First-principles data

formula  symmetry  method  longitudinal sound velocity [km/s]  shear-wave speed [km/s]  TD [K]  measured
Pd2Si  P-62m  BEEF-vdW  5.02  2.29  305  Debye temperature 337 K (calorimetric, low-temperature specific heat)